DFT results

- LaYGa2 intermetallic (space group No. 123), (110) facet, 15.3 Å thick film: DFT-PBEsol surface formation energy 1.05 J/m2